Computed values

PBEsol predicts that Ni2Pd3PtFe2 in Pmm2 ((001) in-plane biaxial strain of +1.6%) has a DOS within ~0.2 eV of E_F of 0.871 states/eV per atom, a spin polarization ratio near the Fermi energy of -58.24 %, a highest spin magnetic moment among all atomic sites of 3.147 μB, a strain energy of 4.946 meV atom⁻¹ and a mean in-plane stress σ_∥ (positive = tensile) of 3.755 GPa.
RPBE predicts that VTiO4 in Cmmm has a DOS within ~0.2 eV of E_F of 0.525 states/eV per atom, a spin polarization ratio near the Fermi energy of 100 % and a highest spin magnetic moment among all atomic sites of 0.979 μB.
LDA predicts that ordered GaAs0.5Sb0.5 in P3m1 (constrained to the In2AsSb lattice) has a DOS within ~0.2 eV of E_F of 0.062 states/eV per atom.
PBEsol gives MoTi2N3 in Immm (at a pressure of 4 GPa) a DOS within ~0.2 eV of E_F of 0.447 states/eV per atom.